Simulation summary

DD-r2SCAN predicts that a Ga_Si center in 4H-carborundum in P63mc (ground-state configuration in each charge state) (remark: not checked against measurements) has a relaxation volume (charge 0) of 4.3 Å³, a slope of the formation energy with tensile biaxial strain in the (001) plane (charge 0) of -83 meV/%, a slope of the formation energy with tensile strain under uniaxial stress along [100] (charge 0, minimum over orientations) of -78 meV/% and a slope of the formation energy with tensile strain under uniaxial stress along [100] (charge 0, maximum over orientations) of -11 meV/%.
RPBE gives a substitutional vanadium impurity at the cobalt site in fluorite-type cobalt disilicide in Fm-3m (remark: not checked against measurements) a relaxation volume of 7.5 Å³, a slope of the formation energy with tensile biaxial strain in the (001) plane (minimum over orientations) of -242 meV/%, a slope of the formation energy with tensile biaxial strain in the (001) plane (maximum over orientations) of 30 meV/%, a slope of the formation energy with tensile strain under uniaxial stress along [100] (minimum over orientations) of -74 meV/% and a slope of the formation energy with tensile strain under uniaxial stress along [100] (maximum over orientations) of 93 meV/%.
DFT-PBEsol gives Y on W's site in W in Im-3m (remark: this method missed its lab check) a relaxation volume of 6.2 Å³, a slope of the formation energy with tensile biaxial strain in the (110) plane of -147 meV/% and a slope of the formation energy with tensile strain under uniaxial stress along [100] of -56 meV/%.
hybrid DFT (HSE06) gives a Co_La center in hexagonal lanthanum sesquioxide (ground-state configuration in each charge state) (remark: not checked against measurements) a relaxation volume (charge -2, Fermi level at the valence band top) of 6.0 Å³ and a relaxation volume (charge -2, Fermi level at the conduction band bottom) of 4.3 Å³.
DFT (r2SCAN) predicts that Mo on Hf's site in monoclinic HfO2 in P21/c (in its lowest form at each charge) (remark: not checked against measurements) has a relaxation volume (charge -1, Fermi level at the valence band top) of 3.6 Å³ and a relaxation volume (charge -1, Fermi level at the conduction band bottom) of 2.8 Å³.
DFT-PBEsol gives a Cl_i center in rutile germanium(IV) oxide in P42/mnm (in the most stable geometry along its diffusion pathway) (remark: a rival form or path lies close; not checked against measurements) a relaxation volume (charge +1, Fermi level at the valence band top) of 22.7 Å³ and a relaxation volume (charge +1, Fermi level at the conduction band bottom) of 31.0 Å³.
RPBE gives an Ag_Al center in L12 scandium trialuminide (remark: not checked against measurements) a relaxation volume of 2.8 Å³, a slope of the formation energy with tensile biaxial strain in the (001) plane (minimum over orientations) of -36 meV/%, a slope of the formation energy with tensile biaxial strain in the (001) plane (maximum over orientations) of -16 meV/%, a slope of the formation energy with tensile strain under uniaxial stress along [100] (minimum over orientations) of -15 meV/% and a slope of the formation energy with tensile strain under uniaxial stress along [100] (maximum over orientations) of 2 meV/%.
DFT (r2SCAN) gives a C_i-As_Si pair in diamond cubic elemental silicon in Fd-3m (ground-state configuration in each charge state) a relaxation volume (charge +1, Fermi level at the valence band top) of 10.2 Å³, a relaxation volume (charge +1, Fermi level at the conduction band bottom) of 7.4 Å³, a slope of the formation energy with tensile biaxial strain in the (001) plane (charge +1, Fermi level at the valence band top, minimum over orientations) of -186 meV/%, a slope of the formation energy with tensile biaxial strain in the (001) plane (charge +1, Fermi level at the valence band top, maximum over orientations) of 102 meV/%, a slope of the formation energy with tensile strain under uniaxial stress along [110] (charge +1, Fermi level at the valence band top, minimum over orientations) of -96 meV/% and a slope of the formation energy with tensile strain under uniaxial stress along [110] (charge +1, Fermi level at the valence band top, maximum over orientations) of 98 meV/%.
hybrid DFT (HSE06) gives a V_O-Cu_Zn pair in zincite (zinc monoxide) (ground-state configuration in each charge state) (remark: not checked against measurements) a relaxation volume (charge -1, Fermi level at the valence band top) of -10.6 Å³, a relaxation volume (charge -1, Fermi level at the conduction band bottom) of -13.1 Å³, a slope of the formation energy with tensile biaxial strain in the (001) plane (charge -1, Fermi level at the valence band top) of 131 meV/%, a slope of the formation energy with tensile strain under uniaxial stress along [100] (charge -1, Fermi level at the valence band top, minimum over orientations) of 27 meV/% and a slope of the formation energy with tensile strain under uniaxial stress along [100] (charge -1, Fermi level at the valence band top, maximum over orientations) of 41 meV/%.
DFT (r2SCAN) gives an Al_Ir center in fcc iridium in Fm-3m (remark: the same calculation in PBEsol missed its lab check) a relaxation volume of -0.6 Å³, a slope of the formation energy with tensile biaxial strain in the (111) plane of 22 meV/% and a slope of the formation energy with tensile strain under uniaxial stress along [100] of 7 meV/%.
hybrid DFT (HSE06) gives an Y_Al center in w-aluminium nitride (ground-state configuration in each charge state) (remark: not checked against measurements) a relaxation volume (charge 0) of 12.5 Å³, a slope of the formation energy with tensile biaxial strain in the (001) plane (charge 0) of -293 meV/% and a slope of the formation energy with tensile strain under uniaxial stress along [100] (charge 0) of -104 meV/%.
DFT (r2SCAN) gives a Sb_Si center in α-quartz silicon(IV) oxide (ground-state configuration in each charge state) (remark: not checked against measurements) a relaxation volume (charge -1, Fermi level at the valence band top) of 29.8 Å³, a relaxation volume (charge -1, Fermi level at the conduction band bottom) of 14.9 Å³, a slope of the formation energy with tensile biaxial strain in the (001) plane (charge -1, Fermi level at the valence band top) of -86 meV/%, a slope of the formation energy with tensile strain under uniaxial stress along [100] (charge -1, Fermi level at the valence band top, minimum over orientations) of -36 meV/% and a slope of the formation energy with tensile strain under uniaxial stress along [100] (charge -1, Fermi level at the valence band top, maximum over orientations) of -36 meV/%.